First-principles data

Ru substituted on the Sc site at the Al3Sc (L1₂) Σ11 (113)[1-10] symmetric tilt boundary, solute concentration per unit boundary area: 0.9 nm⁻² by r²SCAN (remark: not checked against measurements) → segregation energy at the most favourable site relative to the corresponding bulk Al3Sc site, negative if bound -1.17 eV